First-principles data

orthorhombic Cu₆In₂SnSb (Pmm2) by PET-OMat-S (machine-learned potential) → volume per atom 17.7 Å^3/atom
orthorhombic dimanganese nitride (Pbcn), NSP calculation by PBEsol → density of states N(E) averaged over approximately EF ± 0.4 eV 1.305 states/eV per atom